Calculations on Mg3CuZn2CdSi2 (Amm2) with r²SCAN yield a formation energy of -0.04 eV/atom.

With HSE06, we obtain for the (100) surface of Ti2Ni2CuAl5 (P4/mbm) (4.3 Å film) a calculated band-gap energy of 0.00 eV.

Calculations on a neutral C vacancy defect (VC) (2-fold site) in H8CdC4N6S4 (P-1) (supercell of 46 atoms) with SCAN+rVV10 yield a calculated widest DOS gap near the Fermi level EF of 1.648 eV and a calculated HOMO-LUMO gap of 1.648 eV.

Calculations on the neutral Sn self-interstitial (Sn_i) in Sn8Si7C (Cm) (48-atom supercell, elemental reference states) with PBEsol (remark: doubtful) yield an E_form of 0.94 eV.

Calculations on a B-on-C substitution (BC) in TiTaCN (R3m) (on 1 of 7 sublattice sites) with LAK yield an electronic DOS in a window of about ±0.4 eV centered on the Fermi energy of 0.310 states/eV per atom.

With rigid-ion Morse (force field), we obtain for the (100) surface of MgZnO2 (Pmmn) (7.5 Å film) a surface energy σ of 1.98 J m-2.

With vdW-DF-cx, we obtain for the (10-10) MgSc2B6 surface (P6/mmm) (4.7-Å-thick slab) an electronic DOS in a window of about ±0.2 eV centered on the Fermi energy of 0.472 states/eV per atom.

Calculations on a neutral Se-on-Pb antisite (SePb) in a sheet of PbSnSe2 (supercell of 36 atoms) with r2SCAN+rVV10 yield a thickness between the outermost atoms of 6.782 Å, a mean outward displacement of first-shell atoms from the defect site of 0.416 Å and a maximum atomic displacement in the host lattice of 0.430 Å.

Calculations on the (11-20) surface of Ti3MoC4 (R-3m) (6.1 Å film) with r²SCAN yield a surface energy σ of 3.41 J m-2.

With rVV10, we obtain for Sb2SSeTe (C2/m) a volume of 29.3 Å^3/atom.

Calculations on a two-dimensional structure of CoI3 (R-3) (N = 3 layers) with r2SCAN+rVV10 (remark: doubtful) yield an electron band mass of 6.16 m0.

Calculations on a neutral Ag-on-Mg antisite (AgMg) (site 2 of 3) in Mg5LaAg4 (P4/mmm) (40-atom supercell, elemental reference states) with LDA (remark: doubtful: it includes the strain energy of another functional's geometry) yield an E_form of 0.30 eV.

Calculations on Ru2CuCo2 (Cm) with HSE06 yield an electronic DOS in a window of about ±0.4 eV centered on the Fermi energy of 0.457 states/eV per atom, a spin polarisation in the vicinity of the Fermi level of -17.65 % and a maximum spin magnetic moment on a single atom of 2.190 Bohr magnetons.

With r2SCAN+D3(BJ), we obtain for a two-dimensional structure of GaAlSe3 (Cmc21) (1L nanosheet) a cleaving energy of 0.31 J m-2.

With r2SCAN+D3(BJ), we obtain for a two-dimensional structure of NbBSe (R-3m) (1L nanosheet) an avg. NN distance rNN of 2.296 Å, a thickness between the outermost atoms of 6.681 Å and a unit-cell edge length a of 3.243 Å.

Calculations on BaAu3Ge (P4/nmm) with vdW-DF3-opt2 (remark: doubtful: it includes the strain energy of another functional's geometry) yield a formation energy of -0.54 eV/atom.

Calculations on a neutral Se vacancy defect (VSe) (site 2 of 2) in La5AlSe8 (I-4) (28-atom supercell, elemental reference states) with SOGGA11 (remark: doubtful: it includes the strain energy of another functional's geometry) yield an E_form of 3.57 eV.

With HISS, we obtain for CaMgY2 (P4mm) an electronic DOS in a window of about ±0.4 eV centered on the Fermi energy of 1.088 states/eV per atom.

Calculations on a K-on-Cs substitution (KCs) in Cs2Co3S4 (C2/m) (on 1 of 8 sublattice sites) with HSE06 yield a unit-cell edge length a of 12.81 Å, a b of 13.97 Å, a cell length c of 5.817 Å, an avg. dopant–NN distance (18 neighbors) of 3.850 Å and a ΔV_atom/V_atom of -1.085 %.

With r²SCAN, we obtain for Nb4SnAuC2 (C2/m) an electronic DOS in a window of about ±0.4 eV centered on the Fermi energy of 0.380 states/eV per atom.

With r2SCAN+SOC, we obtain for a neutral Ge-on-As antisite (GeAs) (5-fold site) in La2Ir4GeAs3 (P-4m2) (supercell of 30 atoms) an electronic DOS in a window of about ±0.4 eV centered on the Fermi energy of 0.484 states/eV per atom.

With vdW-DF3-opt2, we obtain for Cd4S2TeSe (I-4) a hole effective mass mh* harmonically averaged over directions of 0.177 m0.

With HSE06, we obtain for the (1 1 0) Zr3Ga5 surface (Cmcm) (11.0-Å-thick slab) a calculated band-gap energy of 0.00 eV.

Calculations on TeP2O6F2 (P-3) with r2SCAN+D3(BJ) yield a unit-cell edge length a of 5.134 Å and a cell length c of 6.761 Å.

Calculations on a Cu-on-Nb substitution (CuNb) in rock-salt niobium carbide (Fm-3m) (on 1 of 16 sublattice sites) with HSE06 yield a substitutional energy of 5.23 eV.

Calculations on Mg substituting for Sc (next to 9 Ag and 1 Au) in Sc2AuAg3 (P4mm) (1 in 8) with r²SCAN yield an electronic DOS in a window of about ±0.4 eV centered on the Fermi energy of 0.408 states/eV per atom.

With r2SCAN+D3(BJ)-ATM, we obtain for a Bi-on-Se substitution (Bi_Se) (next to 1 Sn and 2 Ta) in VSn2TaSe8 (P2/m) (on 1 of 16 sublattice sites) an electronic DOS in a window of about ±0.4 eV centered on the Fermi energy of 0.308 states/eV per atom, a spin polarisation in the vicinity of the Fermi level of 33.53 %, a cell spin magnetic moment of 3.706 Bohr magnetons and a maximum spin magnetic moment on a single atom of 1.678 Bohr magnetons.

Calculations on the (100) surface of Sc2In3GaN6 (C2/m) (9.6 Å film) with PBEsol yield a surface energy σ of 1.84 J m-2.

Calculations on the (1 1 0) Pb5S3Se2 surface (C2/m) (8.0-Å-thick slab) with r²SCAN yield a calculated band-gap energy of 1.30 eV.

Calculations on PtCu5 (P2/m) with MEAM (force field) (remark: without LO-TO splitting) yield an ω_max(Γ) of 216 cm^-1.

Calculations on the (010) surface of ZnTiO3 (Cmc21) (20.5 Å film) with mTASK yield a CBM depth below vacuum of 2.58 eV.

With PET-MAD-S 1.6 (machine-learned potential), we obtain for a neutral Zn vacancy defect (VZn) in Ti2Rh9Zn (P4/mmm) (48-atom supercell, elemental reference states) an E_form of 2.85 eV.